DFT results

compound & space group & case & method & remark & result \\
\hline
a-InGaZnO$_4$ (low density, 5.53 g/cc) & - & O atom (bonded to 1 In, 1 Ga and 2 Zn; 3.80 Å from the defect) at interstitial H (charge -1; as H on metal; nearest metals Zn at 1.7 Å, Ga at 1.8 Å, Zn at 2.2 Å, Ga at 2.9 Å and Ga at 3.1 Å) & HSE06 on r2SCAN geometries & such values missed their lab check; a learned potential made the glass; usually not the lowest form at this charge & quadrupole coupling C_Q of ¹⁷O 3.75 MHz \\
interstitial O in amorphous Ga-Zn oxide (Ga:Zn = 1:5) & - & at a site where it rests at charge 0 as a peroxide ion, with O bonded to Zn at 1.99 Å, Zn at 2.02 Å, and O bonded to Zn at 2.05 Å, Zn at 2.12 Å, Fermi level at the conduction band minimum, against ½O2 & HISS & a learned potential made the glass; not checked against measurements, and a related check on crystals missed; one site in one model & formation energy (charge 0) 0.61 eV; formation energy (charge -2) -2.72 eV \\
SiOCH model surface of methylated a-SiO$_2$ (2.8 Si-CH$_3$/nm², 1.4 OH/nm²) & - & reaction O-H* + Ru(EtCp)2 → O-Ru(EtCp)* + EtCpH (Ru(EtCp)2 = bis(ethylcyclopentadienyl)ruthenium) at a full inhibitor layer of (dimethylamino)dimethyl(octyl)silane (bound by SiMe2(nOct)(NMe2) + H* → SiC10H23* + C2H7N; 0.7 per nm²), 10 Pa gas pressure, 1.45 nm² cell & transition-state theory on HSE06-D3(BJ)//r2SCAN+rVV10 & not checked against measurements; one patch of a glass that a learned potential made; the slab may have a lower form; with estimated vibrations & log10 of the net rate per site in s⁻¹, ignoring competing reactions (150 °C) -26.1; log10 of the net rate per site in s⁻¹, ignoring competing reactions (250 °C) -20.3; log10 of the net rate per site in s⁻¹, ignoring competing reactions (350 °C) -16.4 \\
monoclinic ZrO2 & P21/c & La on Zr's site & DFT-HSE06 & - & distance from the La atom to its nearest neighbour, O (charge +1) 2.25 Å; displacement of the La atom from the lattice site (charge +1) 0.21 Å; distance from the La atom to its nearest neighbour, O (charge -1) 2.25 Å; displacement of the La atom from the lattice site (charge -1) 0.10 Å \\
H$_2$ on p(2×2)-O/Ir(111), 0.25 ML O in fcc hollows & - & coverage 0.98 per nm², reacted: split into 2 × H (on Ir), 1 H-H bond opened & RPBE & not checked against measurements & reactive adsorption energy from the gas (negative if exothermic) -0.43 eV \\
oxidation of the Si-Ge bond in the SiGe cluster model SiH$_2$(GeH$_3$)-GeH$_3$ by aqueous peracetic acid & - & concerted oxidation with 3 additional explicit waters, etchant concentration 1 mol L⁻¹ & PBE0-D3(BJ)/SMD//B3LYP-D4 & this method missed its lab check; the change with temperature is unreliable; ωB97M-V's barriers for Ge and SiGe are far above those from measured etch rates & log10 of the Eyring rate per bond in s⁻¹ (80 °C, 1 mol/L of etchant) -4.2 \\
clean (0001) surface of ruthenium & - & reaction Ru(tmm)(CO)3 → Ru(tmm)(CO)2* + CO* (Ru(tmm)(CO)3 = tricarbonyl(trimethylenemethane)ruthenium) at a full inhibitor layer of bis(dimethylamino)dimethylsilane (bound by SiMe2(NMe2)2 → SiC6H17N2* + ½ H2; 1.9 per nm²), less one molecule per cell,, 10 Pa gas pressure, 1.57 nm² cell & transition-state theory on optB88-vdW//r2SCAN+rVV10 & not checked against measurements; from a constrained structure, not a true saddle; with estimated vibrations & log10 of the reverse rate constant in s⁻¹ (250 °C) 11.4; log10 of the forward rate per site in s⁻¹, ignoring the reverse reaction (250 °C) 4.2 \\
an isolated pair of neutral Sn atoms & - & lowest electronic state found, relative to the separate atoms & scalar-relativistic CCSD(T) & not checked against measurements & interaction energy (1.5 Å apart) 31.03 eV; interaction energy (1.6 Å apart) 19.90 eV; interaction energy (1.8 Å apart) 7.529 eV; interaction energy (2 Å apart) 1.954 eV; interaction energy (2.2 Å apart) -0.518 eV; interaction energy (2.4 Å apart) -1.761 eV \\